We ran PBEsol on a neutral Ga-on-N antisite (next to 1 Al and 3 Ga) in GaAl2N3 [Cmc21] (24-atom cell, from the pure elements) and found that its energy of formation is 8.30 eV. We ran MS2 on the (100) face of C54 Ge2Ti (thickness t = 3.7 Å) and found that its computed Eg is 0.00 eV. Experimentally, bulk Ge2Ti (Fddd) has a band gap of 0 eV (metallic, no gap). When a neutral N interstitial in delta′-NbN [P63/mmc] (36-atom cell) is calculated with r2SCAN, the DOS within ~0.4 eV of EF is 0.177 states/eV per atom. We ran PET-OMat-S (machine-learned potential) on the (001) face of MnP-type NiSi (thickness t = 8.3 Å) and found that its surface energy per unit area is 1.81 J m-2. We ran PBEsol on Fe substituting for Ru (site 2 of 2) in PbRu3O8 [C2/m] (1 in 6) and found that its DOS within ~0.4 eV of EF is 0.589 states/eV per atom, its spin polarization P close to the Fermi level is -5.14 %, its net spin magnetic moment per cell is 0.515 μB and its maximum spin magnetic moment on a single atom is 1.487 μB. We ran PBEsol on the (010) face of C6NbTi2W3 [C2/m, #12] (thickness t = 9.2 Å) and found that its surface energy per unit area is 3.16 J m-2. When the (111) surface of Pd [Fm-3m] (9.1 Å film) is calculated with PBE, the DOS within ~0.2 eV of EF is 2.344 states/eV per atom. We ran PBEsol on AgCo3 [Pm-3m, #221] (remark: doubtful: the cell and its end members may not have kept one structure) and found that its alloy formation energy referenced to the Fm-3m phases of silver and cobalt is 338.1 meV per atom. We ran PBEsol on Be6S5Te [Cm, #8] and found that its static relative permittivity is 7.8. We ran PBE on the (11-20) face of C4Si3Ta [P3m1, #156] (thickness t = 6.3 Å) and found that its CBM depth below vacuum is 4.01 eV. When Vac_Nb⁰ in N2NbZr [P-6m2, #187] (36-atom host supercell, chemical potentials taken from the elemental phases) is calculated with PET-OMAD-S (machine-learned potential), the energy of formation is 3.43 eV. We ran PBE on the (010) face of GeO4Sn [Cmmm, #65] (thickness t = 10.0 Å) and found that its mean NN distance is 1.957 Å, its slab thickness between the outermost nuclei is 9.128 Å and its shortest interatomic contact is 1.873 Å.